α-cristobalite SiO2(101) with 4.9 single silanols per nm², reaction O-Hf(C5H5)2Cl* + H2O → O-Hf(C5H5)2(OH)* + HCl (co-reactant's ligand exchange; following O-H* + HfCp2Cl2 → O-Hf(C5H5)2Cl* + HCl; the grafted Hf is bonded to one O of the surface), 1.63 nm² cell
functional: ωB97M-V//r²SCAN+rVV10
remark: r2SCAN+rVV10 missed its lab check on barriers; a higher saddle may lie on the way
activation energy with respect to the adsorbed reactant: 1.32 eV
transition state energy with respect to the isolated reactants: 0.69 eV
reverse barrier height with respect to an intermediate: 0.43 eV
energetic span of the reaction path, desorption included (largest rise from any state to a later one): 1.32 eV